[r²SCAN] InGaZnO₄ (amorphous, quench rate = 3 K/ps), O atom (neighbours In at 2.08 Å (which has 5 O), In at 2.12 Å (5 O), In at 2.17 Å (6 O); 2.54 Å from the defect) at an O vacancy holding two H (charge 0; as two H on metals; the missing O was bonded to 1 In, 1 Ga and 2 Zn; nearest metals Ga at 1.9 Å, Zn at 2.2 Å, In at 2.4 Å, Zn at 2.5 Å and Ga at 3.5 Å) (remark: not checked against measurements; a learned potential made the glass; with the core hole its sign may differ): initial-state O 1s core-level binding energy shift relative to the O average in the defect-free film = -0.03 eV, defect-induced initial-state shift in the O 1s binding energy of the same atom = -0.80 eV
[r²SCAN] amorphous ternary oxide containing indium and zinc in a mole ratio of 1 to 5, O atom (bonded to 4 Zn; 3.81 Å from the defect) at interstitial H (charge +1; as a hydroxyl; nearest metals Zn at 2.4 Å, In at 2.8 Å, Zn at 2.8 Å, Zn at 2.8 Å and In at 2.9 Å) (remark: not checked against measurements; a learned potential made the glass; includes a lasting rearrangement of the glass; without the cell's charged background, about 0.2 eV higher per unit of positive charge; with the core hole its sign may differ): initial-state O 1s core-level binding energy shift relative to the O average in the defect-free film = -0.11 eV, defect-induced initial-state shift in the O 1s binding energy of the same atom = 0.00 eV
[r²SCAN] amorphous ternary oxide containing indium and gallium in a mole ratio of 3 to 1, O atom (bonded to 3 In and 1 Ga; to 2 In and 1 Ga without the defect; 2.70 Å from the defect) at an O vacancy (charge +2; the missing O was bonded to 4 In and 1 Ga; nearest metals Ga at 2.2 Å, In at 2.2 Å, In at 2.4 Å, In at 2.5 Å and In at 2.6 Å) (remark: not checked against measurements; a learned potential made the glass; includes a lasting rearrangement of the glass; without the cell's charged background, about 0.2 eV higher per unit of positive charge; with the core hole its sign may differ): initial-state O 1s core-level binding energy shift relative to the O average in the defect-free film = 0.63 eV, defect-induced initial-state shift in the O 1s binding energy of the same atom = 0.39 eV
[r²SCAN] a-In–Ga–Zn–O with cation ratio In:Ga:Zn = 4:2:3, O atom (bonded to 1 In, 1 Ga and 1 Zn; 2.63 Å from the defect) at an O vacancy holding one H (charge +1; as H on metal; the missing O was bonded to 3 In; nearest metals In at 2.0 Å, In at 2.2 Å, In at 2.2 Å, Ga at 3.0 Å and Zn at 3.1 Å) (remark: not checked against measurements; a learned potential made the glass; without the cell's charged background, about 0.2 eV higher per unit of positive charge; with the core hole its sign may differ): initial-state O 1s core-level binding energy shift relative to the O average in the defect-free film = 0.36 eV, defect-induced initial-state shift in the O 1s binding energy of the same atom = 0.44 eV
[r²SCAN] a-In–Ga–Zn–O with cation ratio In:Ga:Zn = 2:1:2, O atom (bonded to 1 In and 3 Zn; 3.57 Å from the defect) at an O vacancy (charge +2; the missing O was bonded to 1 Ga and 3 Zn; nearest metals Ga at 2.1 Å, Zn at 2.2 Å, Zn at 2.3 Å, Zn at 2.7 Å and Zn at 3.2 Å) (remark: not checked against measurements; a learned potential made the glass; includes a lasting rearrangement of the glass; without the cell's charged background, about 0.2 eV higher per unit of positive charge; with the core hole its sign may differ): initial-state O 1s core-level binding energy shift relative to the O average in the defect-free film = 0.25 eV, defect-induced initial-state shift in the O 1s binding energy of the same atom = 0.08 eV
[r²SCAN] amorphous In-Ga oxide (In:Ga = 1:5), O atom (bonded to 3 Ga; 2.60 Å from the defect) at an O vacancy holding two H (charge +2; as one H on metal and a hydroxyl; the missing O was bonded to 3 Ga; nearest metals Ga at 2.0 Å, Ga at 2.2 Å, Ga at 2.6 Å, Ga at 3.2 Å and Ga at 3.4 Å) (remark: not checked against measurements; a learned potential made the glass; without the cell's charged background, about 0.2 eV higher per unit of positive charge; with the core hole its sign may differ): initial-state O 1s core-level binding energy shift relative to the O average in the defect-free film = 0.22 eV, defect-induced initial-state shift in the O 1s binding energy of the same atom = 0.03 eV
[r²SCAN] a-In–Ga–Zn–O with cation ratio In:Ga:Zn = 3:1:1, O atom (bonded to 2 In and 1 Ga; 3.73 Å from the defect) at an O vacancy holding two H (charge +2; as one H on metal and a hydroxyl; the missing O was bonded to 2 In and 2 Zn; nearest metals In at 2.0 Å, Zn at 2.2 Å, In at 2.4 Å, Zn at 2.7 Å and Zn at 3.1 Å) (remark: not checked against measurements; a learned potential made the glass; without the cell's charged background, about 0.2 eV higher per unit of positive charge; with the core hole its sign may differ): initial-state O 1s core-level binding energy shift relative to the O average in the defect-free film = 0.47 eV, defect-induced initial-state shift in the O 1s binding energy of the same atom = 0.21 eV
[r²SCAN] amorphous ternary oxide containing indium and zinc in a mole ratio of 1 to 2, O atom (bonded to 1 In and 3 Zn; 2.96 Å from the defect) at an O vacancy holding two H (charge +2; as one H on metal and a hydroxyl; the missing O was bonded to 2 In and 2 Zn; nearest metals Zn at 2.0 Å, In at 2.1 Å, In at 2.6 Å, Zn at 3.0 Å and Zn at 3.0 Å) (remark: not checked against measurements; a learned potential made the glass; without the cell's charged background, about 0.2 eV higher per unit of positive charge; with the core hole its sign may differ): initial-state O 1s core-level binding energy shift relative to the O average in the defect-free film = 0.48 eV, defect-induced initial-state shift in the O 1s binding energy of the same atom = 0.16 eV
[r²SCAN] a-In–Ga–Zn–O with cation ratio In:Ga:Zn = 3:1:2, O atom (bonded to 1 In, 1 Ga and 1 Zn; 2.99 Å from the defect) at interstitial H (charge -1; as H on metal; nearest metals Ga at 1.6 Å, In at 2.2 Å, Zn at 3.2 Å, Zn at 3.3 Å and Zn at 3.3 Å) (remark: not checked against measurements; a learned potential made the glass; usually not the lowest form at this charge; without the cell's charged background, about 0.2 eV higher per unit of positive charge; with the core hole its sign may differ): initial-state O 1s core-level binding energy shift relative to the O average in the defect-free film = -0.48 eV, defect-induced initial-state shift in the O 1s binding energy of the same atom = -0.13 eV
[r²SCAN] amorphous ternary oxide containing indium and gallium in a mole ratio of 1 to 1, O atom (bonded to 4 In; 3.21 Å from the defect) at interstitial H (charge -1; as H on metal; nearest metals Ga at 1.7 Å, Ga at 2.2 Å, In at 2.3 Å, In at 2.9 Å and Ga at 3.1 Å) (remark: not checked against measurements; a learned potential made the glass; usually not the lowest form at this charge; includes a lasting rearrangement of the glass; without the cell's charged background, about 0.2 eV higher per unit of positive charge; with the core hole its sign may differ): initial-state O 1s core-level binding energy shift relative to the O average in the defect-free film = 0.28 eV, defect-induced initial-state shift in the O 1s binding energy of the same atom = -0.07 eV
[r²SCAN] a-In–Ga–Zn–O with cation ratio In:Ga:Zn = 10:1:1, O atom (bonded to 4 In; 3.25 Å from the defect) at an O vacancy holding one H (charge +1; as H on metal; the missing O was bonded to 2 In, 1 Ga and 1 Zn; nearest metals In at 2.1 Å, Zn at 2.2 Å, In at 2.2 Å, Ga at 2.4 Å and In at 3.6 Å) (remark: not checked against measurements; a learned potential made the glass; without the cell's charged background, about 0.2 eV higher per unit of positive charge; with the core hole its sign may differ): initial-state O 1s core-level binding energy shift relative to the O average in the defect-free film = 0.48 eV, defect-induced initial-state shift in the O 1s binding energy of the same atom = 0.04 eV
[r²SCAN] a-In–Ga–Zn–O with cation ratio In:Ga:Zn = 2:2:1, O atom (bonded to 1 In, 1 Ga and 1 Zn; 2.78 Å from the defect) at interstitial H (charge -1; as H on metal; nearest metals Ga at 1.6 Å, Ga at 2.4 Å, Zn at 2.5 Å, Zn at 3.0 Å and In at 3.5 Å) (remark: not checked against measurements; a learned potential made the glass; usually not the lowest form at this charge; includes a lasting rearrangement of the glass; without the cell's charged background, about 0.2 eV higher per unit of positive charge; with the core hole its sign may differ): initial-state O 1s core-level binding energy shift relative to the O average in the defect-free film = 0.37 eV, defect-induced initial-state shift in the O 1s binding energy of the same atom = -0.02 eV
[r²SCAN] a-In–Ga–Zn–O with cation ratio In:Ga:Zn = 1:1:2, O atom (bonded to 1 In, 1 Ga and 1 Zn; 2.81 Å from the defect) at interstitial H (charge +1; as a hydroxyl; nearest metals Zn at 2.5 Å, Zn at 2.6 Å, In at 2.8 Å, Zn at 2.8 Å and Zn at 2.9 Å) (remark: not checked against measurements; a learned potential made the glass; without the cell's charged background, about 0.2 eV higher per unit of positive charge; with the core hole its sign may differ): initial-state O 1s core-level binding energy shift relative to the O average in the defect-free film = -0.30 eV, defect-induced initial-state shift in the O 1s binding energy of the same atom = -0.04 eV
[r²SCAN] a-In–Ga–Zn–O with cation ratio In:Ga:Zn = 1:4:1, O atom (bonded to 4 Ga; 3.99 Å from the defect) at interstitial H (charge +1; as a hydroxyl; nearest metals Ga at 2.3 Å, Zn at 2.5 Å, Ga at 2.5 Å, Ga at 2.5 Å and Zn at 2.8 Å) (remark: not checked against measurements; a learned potential made the glass; without the cell's charged background, about 0.2 eV higher per unit of positive charge; with the core hole its sign may differ): initial-state O 1s core-level binding energy shift relative to the O average in the defect-free film = 0.21 eV, defect-induced initial-state shift in the O 1s binding energy of the same atom = 0.10 eV
[r²SCAN] amorphous ternary oxide containing indium and zinc in a mole ratio of 1 to 3, O atom (bonded to 1 In and 3 Zn; 2.88 Å from the defect) at interstitial H (charge -1; as H on metal; nearest metals In at 2.0 Å, In at 2.1 Å, Zn at 2.4 Å, Zn at 2.6 Å and Zn at 2.7 Å) (remark: not checked against measurements; a learned potential made the glass; usually not the lowest form at this charge; without the cell's charged background, about 0.2 eV higher per unit of positive charge; with the core hole its sign may differ): initial-state O 1s core-level binding energy shift relative to the O average in the defect-free film = 0.25 eV, defect-induced initial-state shift in the O 1s binding energy of the same atom = -0.05 eV
[r²SCAN] amorphous ternary oxide containing indium and zinc in a mole ratio of 1 to 1, O atom (bonded to 4 Zn; 3.94 Å from the defect) at an O vacancy (charge 0; the missing O was bonded to 1 In and 3 Zn; nearest metals In at 1.5 Å, Zn at 1.7 Å, Zn at 2.4 Å, Zn at 2.4 Å and In at 3.4 Å) (remark: not checked against measurements; a learned potential made the glass; with the core hole its sign may differ): initial-state O 1s core-level binding energy shift relative to the O average in the defect-free film = -0.11 eV, defect-induced initial-state shift in the O 1s binding energy of the same atom = 0.08 eV